Calculated properties

Within r2SCAN+rVV10, the reaction O-H* + MoCl5 → O-MoCl4* + HCl at a full inhibitor layer of butanethiol (bound by BuSH + OH* → C4H9S* + H2O; 4.1 per nm²), less one molecule per cell, on amorphous WO3 with 4.1 × 10¹⁴ OH/cm² (model of W native oxide) (1.46 nm² cell) (remark: not checked against measurements; a structure isn't fully relaxed; one patch of a glass that a learned potential made) is found to have an E(separated products) − E(separated reactants) of 0.47 eV.